First-principles data

Within TPSSh, Sb4SiSe2S6 (R3m, no. 160) (remark: doubtful: it includes the strain energy of another functional's geometry) is found to have an energy of mixing from Sb4SiSe8 and Sb4SiS8 in the F-43m structure of 2.649 meV/atom.